Calculated properties

[r2SCAN+rVV10] a shorted capacitor of tetragonal (P4mm) PbZr0.5Ti0.5O3 (001) between TiC(001) electrodes, 16 cation planes thick, ending in (Zr,Ti)O2 below and PbO above, ordered alloy, rock-salt TiC strained to fit the film, abrupt single-domain model, polarized away from the top interface, at the interface that the polarization points toward (remark: not checked against measurements; the electrode is strained by up to 7.7%): areal density of contacts between oxygen in the film and titanium in the electrode = 12.6 per nm², minimum O(film)–Ti(electrode) interatomic distance d_min = 2.47 Å, mean contact distance between the film's oxygen and the electrode's titanium atoms = 2.49 Å, contact density N/A for Ti(film)–Ti(electrode) pairs = 12.6 per nm², shortest Ti(film)–Ti(electrode) distance = 3.02 Å, average length of contacts between film Ti and electrode Ti atoms = 3.02 Å